First-principles data

crystal; space group; system; method; remark; highest stable charge state q_max [e]
anatase titanium(IV) oxide; I4₁/amd, No. 141; Nb_Ti-V_Ti; hybrid DFT (HSE06); "the host may rearrange around Nb_Ti–v_Ti(+2); shallow levels aren't counted"; 2